Calculated properties

At the LDA on r2SCAN+rVV10 geometries level, Ta in place of Hf at the 180° domain wall on (010) in polar orthorhombic (Pca21) Hf0.5Zr0.5O2 (with the tetragonal pattern reversed and the polar layers in register, which is locally Pbca, cations ordered in planes that alternate along c, charge +1, defect at (0, 0, 0) of the non-polar parent's cell, one defect per 53 Å² of wall, wall moving with oxygen crossing the cation plane) (remark: not checked against measurements; uncorrected for its images' field, which can attract the wall) shows an energy barrier for the domain wall to step through the defect in the easier direction of 0.877 eV, an activation energy for the domain wall to step through the defect (harder direction) of 0.893 eV, an overall DW propagation barrier across the defect site (easier direction) of 0.908 eV and an overall energy barrier for the domain wall to pass the defect, harder direction of 0.908 eV.
At the HSE06 on r2SCAN+rVV10 geometries level, Mg_Al at the 180° (21-30) domain wall in wurtzite AlN (wall: IDB*, kink spacing: 2½ cells, step: motion of these kinks, biaxial strain normal to polar axis: +4%, defect charge: -1, wall area per defect: 83 Å²) (remark: not checked against measurements; uncorrected for its images' field, which can attract the wall) shows an energy barrier for the domain wall to step through the defect in the easier direction of 0.537 eV, an activation energy for the domain wall to step through the defect (harder direction) of 0.542 eV, an overall DW propagation barrier across the defect site (easier direction) of 0.778 eV and an overall energy barrier for the domain wall to pass the defect, harder direction of 0.833 eV.
According to r2SCAN+rVV10, Al in place of Hf at the 180° domain wall on (110) in polar orthorhombic (Pca21) Hf0.5Zr0.5O2 (with the tetragonal pattern reversed and the polar layers in register, cations ordered in planes that alternate along c, charge -1, defect at (0, 0, 0) of the non-polar parent's cell, one defect per 74 Å² of wall, wall moving with oxygen crossing the cation plane) (remark: not checked against measurements; depends on the cell's width; uncorrected for its images' field, which can attract the wall) has an energy barrier for the domain wall to step through the defect in the easier direction of 0.237 eV, an activation energy for the domain wall to step through the defect (harder direction) of 0.405 eV, an overall DW propagation barrier across the defect site (easier direction) of 0.403 eV and an overall energy barrier for the domain wall to pass the defect, harder direction of 0.405 eV.
According to HSE06 on r2SCAN+rVV10 geometries, V_O at the 180° domain wall parallel to (010) in the polar orthorhombic Pca2₁ phase of HfO2 (with the tetragonal pattern reversed and the polar layers in register, which is locally Pbca, charge 0, defect at (0.25, 0.25, 0.25) of the non-polar parent's cell, 4-fold O site, one defect per 53 Å² of wall, wall moving with oxygen staying in its cation tetrahedron) (remark: not checked against measurements) has an energy barrier for the domain wall to step through the defect in the easier direction of 1.942 eV, an activation energy for the domain wall to step through the defect (harder direction) of 1.943 eV, an overall DW propagation barrier across the defect site (easier direction) of 1.953 eV, an overall energy barrier for the domain wall to pass the defect, harder direction of 1.959 eV and a barrier to domain-wall motion in the defect-free reference, same wall area of 1.934 eV.
According to r2SCAN+rVV10, H(O) substitutional point defect at the 180° domain wall with (010) wall plane in FE orthorhombic Pca2_1 HfO2 (tetragonal mode preserved across the wall, polar layers in registry, charge state +1, defect at (0.25, 0.25, 0.25) in the nonpolar parent cell, 4-fold coordinated O site, one defect per 53 Å² of wall, wall motion with O remaining inside its cation tetrahedron) (remark: not checked against measurements; uncorrected for its images' field, which can attract the wall) has an energy barrier for the domain wall to step through the defect in the easier direction of 0.076 eV, an activation energy for the domain wall to step through the defect (harder direction) of 0.447 eV, an overall DW propagation barrier across the defect site (easier direction) of 0.724 eV and an overall energy barrier for the domain wall to pass the defect, harder direction of 0.725 eV.
According to PBEsol on r2SCAN+rVV10 geometries, a substitutional Hf atom occupying the Nb site at the (11-20) wall between 180° domains in R3c LiNbO3 (for the Y wall, with a charge--1 defect at (0, 0, 0) in rhombohedral coordinates of the non-polar parent and a wall defect density of 1 per 82 Å²) (remark: not checked against measurements; uncorrected for its images' field, which can attract the wall) has an energy barrier for the domain wall to step through the defect in the easier direction of 0.127 eV, an activation energy for the domain wall to step through the defect (harder direction) of 0.128 eV, an overall DW propagation barrier across the defect site (easier direction) of 0.244 eV and an overall energy barrier for the domain wall to pass the defect, harder direction of 0.246 eV.
According to LDA on r2SCAN+rVV10 geometries, Ta(Hf) substitutional point defect at the 180° domain wall with (010) wall plane in FE orthorhombic Pca2_1 HfO2 (tetragonal order parameter of equal sign on both sides, polar layers in registry, charge q = +1, defect at (0, 0, 0) referred to the nonpolar parent cell, 53 Å² of wall per defect, wall moves by O shifting within its tetrahedral cation cage) (remark: not checked against measurements; uncorrected for its images' field, which can attract the wall) has an energy barrier for the domain wall to step through the defect in the easier direction of 0.380 eV, an activation energy for the domain wall to step through the defect (harder direction) of 0.400 eV, an overall DW propagation barrier across the defect site (easier direction) of 0.380 eV and an overall energy barrier for the domain wall to pass the defect, harder direction of 0.400 eV.
According to r2SCAN on r2SCAN+rVV10 geometries, Ta_Ga at the 180° (21-30) domain wall in wurtzite GaN (stepped IDB* (a kink each 2½ cells), propagating through movement of those kinks, net defect charge +2, one defect in each 87 Å² of wall) (remark: not checked against measurements; uncorrected for its images' field, which can attract the wall) has an energy barrier for the domain wall to step through the defect in the easier direction of 0.707 eV, an activation energy for the domain wall to step through the defect (harder direction) of 0.711 eV, an overall DW propagation barrier across the defect site (easier direction) of 1.334 eV and an overall energy barrier for the domain wall to pass the defect, harder direction of 1.334 eV.
At the r2SCAN+rVV10 level, Ca substituting for Ba at the 180° domain wall on (100) in tetragonal BaTiO3 (biaxially clamped to SrTiO3 along a and b, defect charge state 0, located at (0, 0, 0) of the paraelectric parent cell, periodic wall area 65 Å² per defect, wall moved without bending) (remark: not checked against measurements; the defect partly reverses its neighbours) shows an energy barrier for the domain wall to step through the defect in the easier direction of 0.237 eV, an activation energy for the domain wall to step through the defect (harder direction) of 0.400 eV, an overall DW propagation barrier across the defect site (easier direction) of 0.401 eV and an overall energy barrier for the domain wall to pass the defect, harder direction of 0.401 eV.
According to LDA on r2SCAN+rVV10 geometries, W(Hf) substitutional point defect at the 180° domain wall with (100) wall plane in FE orthorhombic Pca2_1 Hf0.5Zr0.5O2 (with the tetragonal pattern reversed and the polar layers in register, cations ordered in planes that alternate along c, charge +2, defect at (0, 0, 0) of the non-polar parent's cell, one defect per 51 Å² of wall, wall moving with oxygen crossing the cation plane) (remark: not checked against measurements; uncorrected for its images' field, which can attract the wall) has an energy barrier for the domain wall to step through the defect in the easier direction of 0.186 eV, an activation energy for the domain wall to step through the defect (harder direction) of 0.307 eV, an overall DW propagation barrier across the defect site (easier direction) of 0.315 eV and an overall energy barrier for the domain wall to pass the defect, harder direction of 0.315 eV.
According to r2SCAN+rVV10, Al_Zn at the 180° (21-30) domain wall in wurtzite ZnO (stepped IDB* (a kink each 2½ cells), propagating through movement of those kinks, net defect charge +1, one defect in each 89 Å² of wall) (remark: not checked against measurements; uncorrected for its images' field, which can attract the wall) has an energy barrier for the domain wall to step through the defect in the easier direction of 0.650 eV, an activation energy for the domain wall to step through the defect (harder direction) of 0.652 eV, an overall DW propagation barrier across the defect site (easier direction) of 0.662 eV and an overall energy barrier for the domain wall to pass the defect, harder direction of 0.733 eV.
According to PBEsol on r2SCAN+rVV10 geometries, Ce(Hf) substitutional point defect at the 180° domain wall with (100) wall plane in FE orthorhombic Pca2_1 HfO2 (tetragonal order parameter of equal sign on both sides, polar layers in registry, charge q = 0, defect at (0, 0, 0) referred to the nonpolar parent cell, 51 Å² of wall per defect, wall moves by O shifting within its tetrahedral cation cage) (remark: not checked against measurements; the fixed cell favours places midway through a step; depends on the cell's width) has an energy barrier for the domain wall to step through the defect in the easier direction of 0.079 eV, an activation energy for the domain wall to step through the defect (harder direction) of 0.081 eV, an overall DW propagation barrier across the defect site (easier direction) of 0.418 eV and an overall energy barrier for the domain wall to pass the defect, harder direction of 0.422 eV.
At the r2SCAN on r2SCAN+rVV10 geometries level, N(O) substitutional point defect at the 180° domain wall with (010) wall plane in FE orthorhombic Pca2_1 Hf0.5Zr0.5O2 (with the tetragonal pattern kept and the polar layers in register, cations ordered in planes that alternate along c, at -2% biaxial strain across the polar axis, charge -1, defect at (0.25, 0.75, 0.25) of the non-polar parent's cell, 3-fold O site, one defect per 53 Å² of wall, wall moving with oxygen staying in its cation tetrahedron) (remark: not checked against measurements; the periodic cell distorts the wall's potential step; a lower state, in which the wall leaves or distant rows reverse, isn't counted; corrected for a drift in the clean cell's energy; uncorrected for its images' field, which can attract the wall) shows an energy barrier for the domain wall to step through the defect in the easier direction of 0.017 eV and an activation energy for the domain wall to step through the defect (harder direction) of 0.400 eV.
At the LDA on r2SCAN+rVV10 geometries level, a vacancy of O at the 180° domain wall on (100) in tetragonal BaTiO3 (with a and b clamped to SrTiO3, charge +2, defect at (0.5, 0.5, 0) of the non-polar parent's cell, one defect per 65 Å² of wall, wall moving held flat) (remark: not checked against measurements; the defect partly reverses its neighbours; uncorrected for its images' field, which can attract the wall; may not be converged with the cell's length) shows an energy barrier for the domain wall to step through the defect in the easier direction of 0.190 eV, an activation energy for the domain wall to step through the defect (harder direction) of 0.190 eV, an overall DW propagation barrier across the defect site (easier direction) of 0.388 eV and an overall energy barrier for the domain wall to pass the defect, harder direction of 0.390 eV.
According to r2SCAN+rVV10, scandium replacing aluminum paired with oxygen replacing nitrogen at the 180-degree domain wall on (10-10) in wurtzite AlN (IDB* zigzag inversion boundary, net charge +1 on the defect, crystal coordinates (0.333, 0.667, 0) and (0.667, 0.333, 0) in the non-polar parent cell, defect density on the wall 1 per 93 Å², wall moving as a whole flat front) (remark: not checked against measurements; uncorrected for its images' field, which can attract the wall) has an energy barrier for the domain wall to step through the defect in the easier direction of 2.495 eV, an activation energy for the domain wall to step through the defect (harder direction) of 2.505 eV, an overall DW propagation barrier across the defect site (easier direction) of 3.226 eV and an overall energy barrier for the domain wall to pass the defect, harder direction of 3.283 eV.
At the PBEsol on r2SCAN+rVV10 geometries level, Nb_Ga at the 180° (21-30) domain wall in wurtzite GaN (stepped IDB* (a kink each 2½ cells), propagating through movement of those kinks, net defect charge +2, one defect in each 87 Å² of wall) (remark: not checked against measurements; uncorrected for its images' field, which can attract the wall) shows an energy barrier for the domain wall to step through the defect in the easier direction of 0.655 eV, an activation energy for the domain wall to step through the defect (harder direction) of 0.659 eV, an overall DW propagation barrier across the defect site (easier direction) of 1.295 eV and an overall energy barrier for the domain wall to pass the defect, harder direction of 1.296 eV.
At the HSE06 on r2SCAN+rVV10 geometries level, Si in place of Al at the 180° domain wall on (10-10) in wurtzite AlN (the zigzag inversion boundary IDB*, charge +1, one defect per 185 Å² of wall, wall moving held flat) (remark: not checked against measurements; uncorrected for its images' field, which can attract the wall) shows an energy barrier for the domain wall to step through the defect in the easier direction of 6.001 eV, an activation energy for the domain wall to step through the defect (harder direction) of 6.140 eV, an overall DW propagation barrier across the defect site (easier direction) of 6.044 eV and an overall energy barrier for the domain wall to pass the defect, harder direction of 6.140 eV.
At the PBEsol on r2SCAN+rVV10 geometries level, C in place of O at the 180° domain wall on (010) in polar orthorhombic (Pca21) Hf0.5Zr0.5O2 (with the tetragonal pattern reversed and the polar layers in register, which is locally Pbca, cations ordered in planes that alternate along c, charge -2, defect at (0.25, 0.75, 0.25) of the non-polar parent's cell, 3-fold O site, one defect per 53 Å² of wall, wall moving with oxygen crossing the cation plane) (remark: not checked against measurements; uncorrected for its images' field, which can attract the wall) shows an energy barrier for the domain wall to step through the defect in the easier direction of 0.681 eV, an activation energy for the domain wall to step through the defect (harder direction) of 0.719 eV, an overall DW propagation barrier across the defect site (easier direction) of 0.867 eV and an overall energy barrier for the domain wall to pass the defect, harder direction of 0.874 eV.
According to r2SCAN+rVV10, Gd(Hf) substitutional point defect at the 180° domain wall with (100) wall plane in FE orthorhombic Pca2_1 HfO2 (with the tetragonal pattern reversed and the polar layers in register, charge -1, defect at (0, 0, 0) of the non-polar parent's cell, one defect per 51 Å² of wall, wall moving with oxygen crossing the cation plane) (remark: not checked against measurements; uncorrected for its images' field, which can attract the wall) has an energy barrier for the domain wall to step through the defect in the easier direction of 0.026 eV, an activation energy for the domain wall to step through the defect (harder direction) of 0.243 eV, an overall DW propagation barrier across the defect site (easier direction) of 0.358 eV and an overall energy barrier for the domain wall to pass the defect, harder direction of 0.359 eV.
According to HSE06 on r2SCAN+rVV10 geometries, Sc_Al at the 180° (21-30) domain wall in wurtzite AlN (wall: IDB*, kink spacing: 2½ cells, step: motion of these kinks, biaxial strain normal to polar axis: +2%, defect charge: 0, wall area per defect: 82 Å²) (remark: not checked against measurements) has an energy barrier for the domain wall to step through the defect in the easier direction of 0.657 eV, an activation energy for the domain wall to step through the defect (harder direction) of 0.665 eV, an overall DW propagation barrier across the defect site (easier direction) of 0.951 eV, an overall energy barrier for the domain wall to pass the defect, harder direction of 1.007 eV and a barrier to domain-wall motion in the defect-free reference, same wall area of 0.824 eV.
According to LDA on r2SCAN+rVV10 geometries, Zr(Hf) substitutional point defect at the 180° domain wall with (010) wall plane in FE orthorhombic Pca2_1 Hf0.5Zr0.5O2 (with the tetragonal pattern kept and the polar layers in register, cations ordered in planes that alternate along c, at -2% biaxial strain across the polar axis, charge 0, defect at (0, 0, 0) of the non-polar parent's cell, one defect per 53 Å² of wall, wall moving with oxygen staying in its cation tetrahedron) (remark: not checked against measurements; corrected for a drift in the clean cell's energy) has an energy barrier for the domain wall to step through the defect in the easier direction of 0.203 eV, an activation energy for the domain wall to step through the defect (harder direction) of 0.257 eV, an overall DW propagation barrier across the defect site (easier direction) of 0.284 eV and an overall energy barrier for the domain wall to pass the defect, harder direction of 0.304 eV.
According to HSE06 on r2SCAN+rVV10 geometries, O_N at the 180° (10-10) domain wall in wurtzite AlN (zigzag IDB*, +2% biaxial strain perpendicular to c, q = +1, 93 Å² of wall per defect, moving wall constrained to stay flat) (remark: not checked against measurements; uncorrected for its images' field, which can attract the wall) has an energy barrier for the domain wall to step through the defect in the easier direction of 2.332 eV, an activation energy for the domain wall to step through the defect (harder direction) of 2.514 eV, an overall DW propagation barrier across the defect site (easier direction) of 2.615 eV and an overall energy barrier for the domain wall to pass the defect, harder direction of 2.628 eV.
At the r2SCAN+rVV10 level, Fe in place of Al at the 180° domain wall on (11-20) in wurtzite AlN (the armchair inversion boundary, charge 0, one defect per 107 Å² of wall, wall moving held flat) (remark: not checked against measurements) shows an energy barrier for the domain wall to step through the defect in the easier direction of 1.962 eV, an activation energy for the domain wall to step through the defect (harder direction) of 1.962 eV, an overall DW propagation barrier across the defect site (easier direction) of 2.130 eV, an overall energy barrier for the domain wall to pass the defect, harder direction of 2.130 eV and a barrier to domain-wall motion in the defect-free reference, same wall area of 2.042 eV.
According to PBEsol on r2SCAN+rVV10 geometries, Sr(Hf) substitutional point defect at the 180° domain wall with (010) wall plane in FE orthorhombic Pca2_1 Hf0.5Zr0.5O2 (wall propagation by O passage through the cation plane, tetragonal mode flipped with zero polar-layer shift (local Pbca stacking), (001)-layered cations, defect charge -2, located at (0, 0, 0) of the nonpolar prototype cell, areal defect density 1/(53 Å²)) (remark: not checked against measurements; uncorrected for its images' field, which can attract the wall) has an energy barrier for the domain wall to step through the defect in the easier direction of 0.752 eV, an activation energy for the domain wall to step through the defect (harder direction) of 0.836 eV, an overall DW propagation barrier across the defect site (easier direction) of 0.855 eV and an overall energy barrier for the domain wall to pass the defect, harder direction of 0.952 eV.